gaseous SnCl2(NEtMe)⁻, singlet, anion of: dichloro(ethylmethylamido)tin
functional: ωB97X-D3(BJ)
min. Sn-Cl distance (centre to ligand): 2.470 Å
center-to-ligand d_max(Sn–Cl): 2.516 Å
Sn-N internuclear distance: 2.085 Å
θ(Cl–Sn–Cl): 97 deg
Cl-Sn-N bond angle (min.): 95 deg
θ_max(Cl–Sn–N): 96 deg